DFT results

Q: What does PBE0-D3(BJ) give for the gas-phase reaction Sn(NH2)3(NMe2) → Sn(NH2)3 + NMe2 (remark: not checked against measurements)?
A: The bond dissociation enthalpy at 298 K is 227.1 kJ mol⁻¹ and the ΔrS(298 K, 1 bar) is 186 J/(mol K).

Q: What does CCSD(T)//PBE0-D3(BJ) give for the gas-phase reaction ZrCl3(OSiH3) → ZrCl2(OSiH3) + Cl (remark: not checked against measurements)?
A: The bond dissociation enthalpy at 298 K is 478.8 kJ mol⁻¹.

Q: What does CCSD(T)//PBE0-D3(BJ) give for the gas-phase reaction AuMe3(PH3) → AuMe3 + PH3?
A: The bond dissociation enthalpy at 298 K is 112.9 kJ mol⁻¹.

Q: What does r2SCAN-D4//PBE0-D3(BJ) give for the gas-phase reaction Zr(hmds)(OMe)3 → Zr(OMe)3 + hmds (hmds: bis(trimethylsilyl)amido) (remark: not checked against measurements)?
A: The bond dissociation enthalpy at 298 K is 422.0 kJ mol⁻¹.

Task: estimate the ωB97M-V//PBE0-D3(BJ) result for the gas-phase reaction SiPh(OMe)3 → Si(OMe)3 + Ph (remark: not checked against measurements).
Answer: bond dissociation enthalpy at 298 K 458.1 kJ mol⁻¹, ΔG (298 K, 1 bar) 401 kJ mol⁻¹, ΔG (500 K, 1 bar) 361 kJ mol⁻¹ and ΔG (700 K, 1 bar) 322 kJ mol⁻¹

Q: What does CCSD(T)//PBE0-D3(BJ) give for the gas-phase reaction Sn(NH2)4 → Sn(NH2)3 + NH2 (remark: not checked against measurements)?
A: The bond dissociation enthalpy at 298 K is 310.2 kJ mol⁻¹.

Q: What does ωB97M-V//PBE0-D3(BJ) give for the gas-phase reaction NbF5(CO) → NbF5 + CO (remark: not checked against measurements)?
A: The bond dissociation enthalpy at 298 K is 30.2 kJ mol⁻¹, the ΔG (298 K, 1 bar) is -11 kJ mol⁻¹, the ΔG (500 K, 1 bar) is -39 kJ mol⁻¹ and the ΔG (700 K, 1 bar) is -67 kJ mol⁻¹.

Q: What does PBE0-D3(BJ) give for the gas-phase reaction InMe2(hmds) → InMe2 + hmds (hmds: bis(trimethylsilyl)amido) (remark: not checked against measurements)?
A: The bond dissociation enthalpy at 298 K is 335.5 kJ mol⁻¹ and the ΔrS(298 K, 1 bar) is 215 J/(mol K).

Task: estimate the CCSD(T)//PBE0-D3(BJ) result for the gas-phase reaction Ni(CO)3(PF3) → Ni(CO)3 + PF3 (remark: the program warned about an electronic state).
Answer: bond dissociation enthalpy at 298 K 126.8 kJ mol⁻¹

Task: estimate the ωB97M-V//PBE0-D3(BJ) result for the gas-phase reaction As(NH2)3 → As(NH2)2 + NH2 (remark: not checked against measurements).
Answer: bond dissociation enthalpy at 298 K 295.2 kJ mol⁻¹, ΔG (298 K, 1 bar) 245 kJ mol⁻¹, ΔG (500 K, 1 bar) 210 kJ mol⁻¹ and ΔG (700 K, 1 bar) 177 kJ mol⁻¹

Task: estimate the ωB97M(2)//PBE0-D3(BJ) result for the gas-phase reaction MoCl4(thf)2 → MoCl4(thf) + THF (thf: tetrahydrofuran) (remark: this method missed its lab check).
Answer: bond dissociation enthalpy at 298 K 79.0 kJ mol⁻¹

Task: estimate the ωB97M-V//PBE0-D3(BJ) result for the gas-phase reaction MoO(NEtMe)4 → MoO(NEtMe)3 + NEtMe (remark: not checked against measurements).
Answer: bond dissociation enthalpy at 298 K 130.9 kJ mol⁻¹, ΔG (298 K, 1 bar) 60 kJ mol⁻¹, ΔG (500 K, 1 bar) 13 kJ mol⁻¹ and ΔG (700 K, 1 bar) -32 kJ mol⁻¹

Task: estimate the CCSD(T)//PBE0-D3(BJ) result for the gas-phase reaction TaCl2 → TaCl + Cl (remark: a ground state's spin is unsure; spin-orbit coupling is treated only roughly; a large T1 diagnostic; the program warned about an electronic state).
Answer: bond dissociation enthalpy at 298 K 534.5 kJ mol⁻¹

Q: What does PBE0-D3(BJ) give for the gas-phase reaction Ru(CO)4(thf) → Ru(CO)4 + THF (thf: tetrahydrofuran) (remark: this method missed its lab check)?
A: The bond dissociation enthalpy at 298 K is 60.2 kJ mol⁻¹ and the ΔrS(298 K, 1 bar) is 167 J/(mol K).

Task: estimate the ωB97M(2)//PBE0-D3(BJ) result for the gas-phase reaction S(OEt)2 → S(OEt) + OEt (remark: not checked against measurements).
Answer: bond dissociation enthalpy at 298 K 270.3 kJ mol⁻¹

Task: estimate the ωB97M-V//PBE0-D3(BJ) result for the gas-phase reaction AuMe3(C2H4) → AuMe3 + C2H4 (remark: this method missed its lab check).
Answer: bond dissociation enthalpy at 298 K 79.9 kJ mol⁻¹, ΔG (298 K, 1 bar) 26 kJ mol⁻¹, ΔG (500 K, 1 bar) -10 kJ mol⁻¹ and ΔG (700 K, 1 bar) -45 kJ mol⁻¹

Task: estimate the ωB97M-V//PBE0-D3(BJ) result for the gas-phase reaction Hf(SiH3)(OMe)3 → Hf(OMe)3 + SiH3 (remark: not checked against measurements).
Answer: bond dissociation enthalpy at 298 K 283.6 kJ mol⁻¹, ΔG (298 K, 1 bar) 229 kJ mol⁻¹, ΔG (500 K, 1 bar) 191 kJ mol⁻¹ and ΔG (700 K, 1 bar) 152 kJ mol⁻¹

Task: estimate the CCSD(T)//PBE0-D3(BJ) result for the gas-phase reaction Mg(acac)2(NMe3) → Mg(acac)2 + NMe3 (acac: acetylacetonato) (remark: not checked against measurements).
Answer: bond dissociation enthalpy at 298 K 69.7 kJ mol⁻¹

Task: estimate the ωB97M(2)//PBE0-D3(BJ) result for the gas-phase reaction SbH2F → SbH2 + F.
Answer: bond dissociation enthalpy at 298 K 422.9 kJ mol⁻¹

Task: estimate the CCSD(T)//PBE0-D3(BJ) result for the gas-phase reaction In(nPr)3 → In(nPr)2 + nPr (remark: not checked against measurements).
Answer: bond dissociation enthalpy at 298 K 251.6 kJ mol⁻¹

Task: estimate the r2SCAN-D4//PBE0-D3(BJ) result for the gas-phase reaction Si(NMe2)2(OiPr)2 → Si(NMe2)(OiPr)2 + NMe2 (remark: not checked against measurements).
Answer: bond dissociation enthalpy at 298 K 389.9 kJ mol⁻¹

Task: estimate the CCSD(T)//PBE0-D3(BJ) result for the gas-phase reaction MoO2(acac)2 → MoO2(acac) + acac (acac: acetylacetonato) (remark: not checked against measurements).
Answer: bond dissociation enthalpy at 298 K 319.5 kJ mol⁻¹

Q: What does CCSD(T)//PBE0-D3(BJ) give for the gas-phase reaction NbF4 → NbF3 + F (remark: not checked against measurements; a ground state's spin is unsure)?
A: The bond dissociation enthalpy at 298 K is 549.8 kJ mol⁻¹.

Q: What does PBE0-D3(BJ) give for the gas-phase reaction SiMe3I → SiMe2I + Me?
A: The bond dissociation enthalpy at 298 K is 366.6 kJ mol⁻¹ and the ΔrS(298 K, 1 bar) is 174 J/(mol K).

Q: What does CCSD(T)//PBE0-D3(BJ) give for the gas-phase reaction SbMe → Sb + Me?
A: The bond dissociation enthalpy at 298 K is 198.4 kJ mol⁻¹.

Q: What does PBE0-D3(BJ) give for the gas-phase reaction V(NtBu)Cl3 → V(NtBu)Cl2 + Cl?
A: The bond dissociation enthalpy at 298 K is 333.8 kJ mol⁻¹ and the ΔrS(298 K, 1 bar) is 158 J/(mol K).

Q: What does ωB97M-V//PBE0-D3(BJ) give for the gas-phase reaction WCl5(NiPr2) → WCl5 + NiPr2 (remark: not checked against measurements; unsure, as CCSD(T) disagrees; spin-orbit coupling is treated only roughly)?
A: The bond dissociation enthalpy at 298 K is 155.2 kJ mol⁻¹, the ΔG (298 K, 1 bar) is 90 kJ mol⁻¹, the ΔG (500 K, 1 bar) is 46 kJ mol⁻¹ and the ΔG (700 K, 1 bar) is 4 kJ mol⁻¹.

Q: What does ωB97M(2)//PBE0-D3(BJ) give for the gas-phase reaction B(OSiMe3)3 → B(OSiMe3)2 + OSiMe3 (remark: not checked against measurements)?
A: The bond dissociation enthalpy at 298 K is 630.0 kJ mol⁻¹.

Task: estimate the r2SCAN-D4//PBE0-D3(BJ) result for the gas-phase reaction InCl2(NMe2) → InCl2 + NMe2 (remark: not checked against measurements).
Answer: bond dissociation enthalpy at 298 K 202.9 kJ mol⁻¹

Task: estimate the PBE0-D3(BJ) result for the gas-phase reaction AsMe2I → AsMe2 + I.
Answer: bond dissociation enthalpy at 298 K 224.1 kJ mol⁻¹ and ΔrS(298 K, 1 bar) 129 J/(mol K)

Q: What does ωB97M-V//PBE0-D3(BJ) give for the gas-phase reaction AlMeCl2(NH3) → AlMeCl2 + NH3 (remark: this method missed its lab check)?
A: The bond dissociation enthalpy at 298 K is 131.5 kJ mol⁻¹, the ΔG (298 K, 1 bar) is 90 kJ mol⁻¹, the ΔG (500 K, 1 bar) is 62 kJ mol⁻¹ and the ΔG (700 K, 1 bar) is 35 kJ mol⁻¹.

Q: What does ωB97M(2)//PBE0-D3(BJ) give for the gas-phase reaction Hf(CH2SiMe3)Cl3 → HfCl3 + CH2SiMe3 (remark: not checked against measurements)?
A: The bond dissociation enthalpy at 298 K is 343.5 kJ mol⁻¹.